DFT results

Compound; Case; Functional; Remark; Result
free-standing 6-cation-layer (0001) slab of hexagonal P-3m1 La2O3; indexed on a 3.9 × 3.9 × 6.1 Å cell, 2×2 cell, bare, doped with 2 N for O and 1 O vacancy per 53 Å² cell, dopants in the middle layers; r²SCAN+rVV10; "not checked against measurements; the k-mesh can miss a band edge"; "ionisation energy (face with the higher vacuum level) 4.40 eV; ionisation energy (face with the lower vacuum level) 3.94 eV; electron affinity (face with the higher vacuum level) 2.07 eV; electron affinity (face with the lower vacuum level) 1.62 eV; calculated band gap (counting any surface states) 2.3 eV"
GaN(0001) with F:Ga(top) = 3:4; reaction Ga(OCH3)2* + F* + CH3OH(g) → Ga(OCH3)3* + HF(g) at a top Ga atom (originally bonded to 3 N and 3 F), in-plane supercell area: 1.40 nm2; HSE06-D3(BJ)//r²SCAN+rVV10; "not checked against measurements; a state may be metastable; the polar slab has an unscreened field"; reaction energy of the ligand's uptake -0.10 eV
aqueous-phase rupture of the Zr–O linkage in Zr(OH)3-OZr(OH)3, a cluster mimicking ZrO2, by HF2⁻ in the presence of NH4⁺; alternative to the lowest reaction path found, bond from metal to entering group formed first, 3 extra explicit waters, c(etchant) = 1 mol/L, etchant fragments already together; LC-ωPBE-D3(BJ)/SMD//B3LYP-D4; "this method missed its lab check; the metal has fewer neighbors than in many solids, so may react far more easily than its film; the metal may hold too few waters; ωB97M-V's barriers on metals are below measured ones; forms with a further bridge, which can be much lower, were left out"; Gibbs energy barrier at 25 °C (largest rise from the reactants or any minimum reached first) 47.5 kJ/mol
amorphous Ga2O3; Ga atom (bonded to 5 O at 1.87 to 2.03 Å) (the lower in coupling of 2 such), quenched, defect-free, sample ID 7; HSE06 on r²SCAN geometries; "such values missed their lab check; a learned potential made the glass"; quadrupole coupling C_Q of ⁷¹Ga -15.5 MHz